First-principles data

We ran r²SCAN on diffusion of F in the plane of the coincidence interface of Cu(111) with Si-terminated 3C-SiC(111) (matched at 13:9 surface cells, rotated by 13.9°, SiC strained by -1.4% and -1.4%) (remark: this method missed its lab check; an idealized interface) and found that its energy of the substitutional F above the most stable state of F there is 0.00 eV, its energy of the pair of substitutional F and a vacancy on Cu sites above the most stable state of F there is 0.39 eV and its energy of the interstitial F above the most stable state of F there is 1.01 eV.
When F transport along the Σ9 (114)[1-10] symmetric tilt GB in bcc W is calculated with RPBE (remark: the same calculation in r2SCAN missed its lab check), the energy of the substitutional F above the most stable state of F there is 0.85 eV and the energy of the interstitial F above the most stable state of F there is 0.00 eV.